Simulation summary

Task: estimate the DFT-HSE06 result for La3FeIn (P4mm, #99).
Answer: density of states within about 0.2 eV of the Fermi energy 0.643 states/eV per atom